DFT results

zinc-blende Al0.75Sc0.25N doped with 18.8% Mg on the cation sublattice and compensated by 6.25% vacancies on the N sublattice (cell and ions relaxed to zero stress, single Al27Sc12Mg9N45 SQS cell) was studied in r²SCAN+rVV10, where its cell volume divided by the number of cation sites equals 24.03 Å3. Within RPBE, Li on a lattice site (Li_Au) in Au (remark: the same calculation in PBEsol missed its lab check) is found to have a principal value of the isotropic elastic dipole tensor, P (positive = expansive) of -2.8 eV. the reaction CH3CH2CHC* → CH3CHCHC* + H* on Al/Ni-terminated NiAl(110) was studied in rev-vdW-DF2 (remark: this method missed its lab check), where its activation barrier relative to the adsorbed reactant equals 1.07 eV. Within r²SCAN+rVV10, tricarbonyl(2,3-dimethylbutadiene)ruthenium adsorbed on W(110), with half a layer of O in threefold hollows (2×1) (coverage 0.88 per nm², intact) (remark: at best metastable, as a reacted form is lower in r2SCAN+rVV10) is found to have a shortest adsorbate–surface C–W distance of 2.19 Å, a shortest adsorbate–surface O–W distance of 2.12 Å, a largest change in C–O bond distance upon adsorption of 0.217 Å, a largest change in Ru–C bond distance upon adsorption of 0.134 Å and a largest C-C bond length change upon adsorption of -0.039 Å. Within r²SCAN+rVV10, the reaction HCl(g) → HCl(surface, split or whole) on hydroxylated α-Al2O3(0001) (15.3 nm⁻² bridging OH) with 4.4 nm⁻² adsorbed HCl (1.37 nm^2 surface supercell) (remark: not checked against measurements) is found to have a mean energy change of the reaction on going from zero to this coverage of -0.72 eV and an avg. reaction energy, initial coverage 2.9 nm⁻², final coverage as stated of -0.57 eV. gaseous VOF3 (name: trifluorooxovanadium) was studied in ωB97M-V//ωB97X-D3(BJ), where its V 3d character of the excess-electron orbital in the relaxed anion equals 74 %, its F 2p character of the excess-electron orbital in the relaxed anion equals 17 %, its contribution from outside the free atoms' occupied shells to the extra electron's orbital in the optimised anion equals 6 % and its root-mean-square (RMS) radius of the orbital occupied by the extra electron in the geometry-optimized anion equals 1.1 Å. The F–C complex (F_i–C_Si) in Si (charge 0, spin 1/2, about Cs symmetry, nucleus: Si with 4 Si at 2.35 to 2.39 Å, 5.14 Å from the atom with the most spin) was studied in DD-PBE0 on HSE06 geometries (remark: this charge is never the stable one; probably depends on the cell's size), where its Voronoi spin population of the atom equals 0.020 electrons. An O atom (bonded to 1 In and 2 Ga; 3.06 Å from the defect) at an O vacancy (charge +2; the missing O was bonded to 3 In and 1 Zn; nearest metals In at 2.2 Å, In at 2.3 Å, In at 2.6 Å, Zn at 2.7 Å and Ga at 3.1 Å) in a-InGaZnO4 obtained at a quenching rate of 3 K ps⁻¹ was studied in r2SCAN (remark: not checked against measurements; a learned potential made the glass; without the cell's charged background, about 0.2 eV higher per unit of positive charge; with the core hole its sign may differ), where its ΔEB(O 1s, initial state) with respect to the pristine-film O average equals -0.12 eV and its O 1s BE shift (initial state only, same atom, defective minus pristine) equals 0.29 eV. A C-for-O substitution (C_O) in quartz (O2Si) [P3221, trigonal] (spin magnetic moments of 1 and 0 μB in charge states -1 and -2, respectively) was studied in HSE06, where its (−/2−) defect level above the top of the valence band equals 5.67 eV and its (−/2−) defect level below the bottom of the conduction band equals 2.16 eV. Within binary-encounter-Bethe (BEB) theory on Hartree-Fock orbitals with an ωB97M-V threshold, gaseous Ga(vinyl) (name: vinylgallium) (remark: not checked against measurements) is found to have a maximum of the total ionization cross section σ_ion(E) for electron collisions of 8.55 Å² and an electron energy at which the ionization cross section peaks of 66 eV. a Si vacancy near the interface of HfO2/SiO2 on Si0.75Ge0.25(001) strained to Si (7.3 Å into the Si0.75Ge0.25 from interface 1, the upper (001) face of Si0.75Ge0.25 against SiO2, at a site bonded to 2 Ge + 2 Si) was studied in HSE06 (remark: one site in one model; a nearby site is lower; a lower state of another sort isn't counted; not converged with the cell's size; this method missed its lab check), where its effective correlation energy U for defect charge q = +1 equals 0.32 eV and its effective correlation energy U for defect charge q = 0 equals 0.37 eV. Within B2GP-PLYP-D3(BJ)//ωB97X-D3(BJ), the gas-phase dissociative ionization e⁻ + Mo(EtCp)2H2 → Mo(EtCp)2H + H⁺ + 2 e⁻ (remark: not checked against measurements) is found to have a thermodynamic energy threshold E_thr at 0 K of 16.47 eV.